DFT results

r2SCAN+rVV10 predicts that CaBaNa (#129) has a mass density of 2.29 g/cm3, a decomposition energy (negative if stable) of 29 meV atom⁻¹, a cohesive energy of 1.84 eV atom⁻¹ and a density of states at the Fermi level of 1.35 per eV per atom.
r²SCAN gives a neutral missing nitrogen atom in Sn4Zr8CN3 (#164) (N-rich chemical potentials) a defect formation enthalpy ΔHf of 3.75 eV.
r²SCAN gives HgLiAsO4 (#62) a DOS effective mass of electrons mde of 0.33 m₀, a hole DOS mass of 3.34 m₀, a minimum CB to CB+1 separation ΔE_min around the CBM of 1.45 eV, a minimum directional electron effective mass of 0.31 m₀, a largest principal value of the conduction-band effective mass tensor of 0.41 m₀ and an abs(Ec↑ − Ec↓) of 0.00 eV.
r²SCAN predicts that an oxygen interstitial defect in wurtzite-derived manganese germanium nitride (remark: with a doubt in its output) has a binding energy of a single interstitial O atom of -0.14 eV.
r2SCAN+rVV10 gives Ba2OSe (#129) a self-trapped hole (STH) level above Ev of 0.84 eV and an EST(h⁺) of 0.20 eV.
r²SCAN gives BiRhNa (#129) an E_form of the lowest-energy stoichiometric antisite pair of 1.74 eV.
r2SCAN+U gives CrFe8Li16B7O32 (#1) a volume of 9.6 Å^3/atom.
r2SCAN+rVV10 gives SiTeS (#14) a minimum CB to CB+1 separation ΔE_min around the CBM of 0.00 eV, a minimum directional electron effective mass of 0.42 m₀, a largest principal value of the conduction-band effective mass tensor of 3.04 m₀, an abs(Ec↑ − Ec↓) of 0.00 eV, an interband spacing to the next-higher band at the electron band edge of 0.04 eV and a smallest separation ΔE_min to the next band for near-edge hole states of 0.00 eV.
r2SCAN+rVV10 predicts that Te4O9 (#148) has an E_form of -1.10 eV atom⁻¹.
r²SCAN predicts that the (1 1 0) face of InSm3C (#221) has a surface energy per unit area of 1.14 J m⁻².
r2SCAN+U predicts that the (0 0 1) face of V4CaO9 (#85) has an E_ads(H2O) on a metal or metalloid ion of -0.87 eV, an E_ads(NH3) on a metal or metalloid ion of -0.92 eV and an adsorption energy difference (H2O minus NH3) at a metal or metalloid cation site of 0.05 eV.
r2SCAN+rVV10 predicts that the (0 1 0) face of GeTe3 (#25) has a WF of 4.42 eV.